Calculated properties

r²SCAN+rVV10 gives ZnFeAl2Te6 (P1) a ΔHf of -0.32 eV per atom.
r2SCAN gives wurtzite copper(I) iodide a ρ of 5.79 g/cc, a ΔE vs. competing phases of 24 meV atom⁻¹ and a cohesive energy of 2.77 eV per atom. Experiment gives CuI (F-43m) a cohesive energy of 125 kcal/mol (thermochemical cycle). Experiment gives CuI (marshite, F-43m) a density of 5.71 g/cm³ (X-ray density).
r2SCAN gives MgPd8Pt71 (P4/m) a maximum local moment m_max of 0.33 μB, a magnetization of 0.16 T and an absolute spin polarisation at the Fermi level of 11 %.
r²SCAN+rVV10 predicts that Mn2Sc2Se5 (manganese scandium selenide) (No. 160) has a ΔHf of -1.49 eV per atom.